Q: What does r²SCAN on HSE06 geometries give for Os on Ge's site in rutile GeO2 (P42/mnm) (charge 0, spin 1, about D2h symmetry, nucleus: Ge with 6 O at 1.88 to 1.91 Å, 3.44 Å from the atom with the most spin, mean of 4 alike) (remark: the isotropic part lacks core polarization)?
A: The isotropic ⁷³Ge hyperfine coupling a is 1.44 MHz and the axial ⁷³Ge hyperfine coupling b (A∥ = a + 2b) is -0.04 MHz.

Task: estimate the B2GP-PLYP-D3(BJ)//ωB97X-D3(BJ) result for the gas-phase dissociative electron attachment e⁻ + CoCp(CO)(OH2) → Co(CO)(OH2) + Cp⁻ (remark: not checked against measurements; a ground state's spin is unsure; spin-contaminated; an electronic state is unsure).
Answer: thermochemical threshold energy at 0 K 1.25 eV

Q: What does r²SCAN on HSE06 geometries give for F on O's site next to interstitial H in θ-Al2O3 (C2/m) (charge +1, spin 1/2, on the O site with 3 Al at a mean 1.83 Å, about C1 symmetry, nucleus: O with 1 H at 1.44 Å and 3 Al at 1.79 to 1.94 Å, 1.44 Å from the atom with the most spin) (remark: this charge is never the stable one)?
A: The quadrupole coupling eQVzz/h of ¹⁷O is 1.05 MHz and the net spin on the atom (in its Voronoi cell) is 0.224 electrons.

Q: What does PBEsol ΔSCF on r²SCAN+rVV10 geometries give for a surface Ge atom (bonded to 3 Ge, and to Cl of the adsorbate; 1.7 Å below the adsorbate-free surface's top heavy atom) beside reacted Cl2 (split into Cl (on Ge) and Cl (with no bond to the surface)) on Ge(100)-(2×1), with one OH and one H on each dimer, and every OH on the same side of the row (coverage 0.78 per nm²) (remark: a 3p hole stands in for the 3d one; other products may be lower)?
A: The core-level Ge 3d5/2 binding energy (from the vacuum level of the adsorbate-free surface, calibrated to one measured line) is 34.34 eV and the core-level Ge 3d5/2 binding-energy shift (relative to the substrate's own line) is 0.47 eV.